DFT results

Tl₅Nb₂S₄Br₉ (Immm), (111) surface plane by r2SCAN+rVV10 → surface energy 0.28 J/m²
KAu₂Cd₄ (I4/mmm) by r2SCAN → density 9.49 g/cm³, energy above competing phases 126 meV/atom, cohesive energy 1.85 eV/atom, states at Fermi level 0.36 per eV per atom
ScGe2 (Cmcm), dilute Fe solute by r2SCAN → heat of solution of Fe 1.20 eV, heat of solution of Fe at saturation 1.36 eV, change of volume by one atom of Fe -0.9 Å³, binding energy of Fe with a vacancy 0.55 eV
Pb₂CdTeO₆ (P2₁/c) by r2SCAN+rVV10 → net moment 0.00 μB per atom
CuMg₂GaS₄ (I4̄) by HSE06 → calculated band gap 2.99 eV
Sr₂AuSb (Fm3̄m) by r2SCAN → density 6.69 g/cm³, energy above competing phases 15 meV/atom, cohesive energy 3.45 eV/atom
CaCu₂O₄ (I4₁/a), element: Cu by PBEsol+U+V → mean U by linear response 12.15 eV, mean V to the ligands by linear response 1.43 eV, d share of the valence-band top by PBEsol+U+V 3 %
GaRuO₄ (P2₁/c) by r2SCAN → energy of formation -1.47 eV per atom
Ag16Zn8ZrSi7Se32 (I-4) by r2SCANh → net moment 0.00 μB per atom
TiVN (P4/nmm) by r2SCAN → resistivity at 300 K of a square wire 8 nm wide in r2SCAN 24.3 μΩ cm
Ti₃O₂ (R3̄c) by r2SCAN → density 5.25 g/cm³, energy above competing phases 55 meV/atom, cohesive energy 6.21 eV/atom, states at Fermi level 0.25 per eV per atom
GdI2 (P63/mmc) by r2SCAN+rVV10 → exfoliation energy 14.3 meV/Å²
ordered HgSn₀.₅Si₀.₅P₂ (I4̄), point defect Cuᵢ by r2SCAN (remark: sensitive to the k-mesh, may include the filling of a band) → binding energy of one added Cu atom -1.58 eV
RbNi₂Al₉ (P6/mmm), (101̄0) surface plane, no spin by r2SCAN → work function 3.16 eV
BiTeBr (P3m1) by HSE06+D3 → calculated least direct gap 1.59 eV, calculated band gap with spin-orbit coupling 0.49 eV, density 7.00 g/cm³, energy above competing phases -21 meV/atom [experiment: smallest direct gap 0.59 eV (absorption edge), band gap 0.54 eV, density 6.65 g/cm³ (experimental density)]
TiMo₂B₂ (P4/mbm), (100) surface plane by r2SCAN → work function 4.21 eV
Bi11In20GaSe48 (F222) by HSEsol → volume 28.0 Å³ per atom
AgMg₂AlS₄ (I4̄2m), (112) surface plane by r2SCAN → surface energy 0.76 J/m²
Cu₂HgGeTe₃S (Cm) by r2SCAN → density 6.44 g/cm³, energy above competing phases 38 meV/atom, cohesive energy 2.92 eV/atom
LaMg₃Ir (Pnma) by r2SCAN+rVV10, harmonic → lowest optical phonon at Γ (negative if imaginary) by r2SCAN 42 cm⁻¹, highest phonon at Γ without the LO shift by r2SCAN 307 cm⁻¹, lowest phonon among the waves that double the cell (negative if imaginary) by r2SCAN 27 cm⁻¹, most imaginary phonon (negative, or 0 if there is none) by r2SCAN 0 cm⁻¹, top of the phonon spectrum by r2SCAN 313 cm⁻¹, mean phonon frequency by r2SCAN 165 cm⁻¹
In2Ti2O7 (C2/m) by r2SCAN+rVV10 → shear modulus 45 GPa, Young's modulus 122 GPa
TiVTc2 (Fm-3m), (211) surface by r2SCAN → surface energy 3.09 J/m²
Ag₂HgSnTeSe₃ (P1) by r2SCAN → volume 29.6 Å³ per atom
ordered Cd₀.₆Zn₀.₄Te₀.₂Se₀.₈ (C2) by r2SCAN → net moment 0.00 μB per atom